compound & space group & system & theory & remark & average DOS within approximately ±0.2 eV of the Fermi level [states/eV per atom] \\
\hline
InSbSe$_{3}$ & R3m & - & DFT-r2SCAN & - & 0.376 \\
AgAl3 & Cmmm & +1.6% uniaxial strain along [010] & DFT-PBEsol & - & 0.346 \\
SbB$_{3}$N$_{4}$ & Imm2 & fixed AlB$_{3}$N$_{4}$ cell & DFT (LDA) & - & 0.366 \\
LiZnSb (lithium zinc antimonide) & P4/nmm & - & DFT-r2SCAN & doubtful & 0.045 \\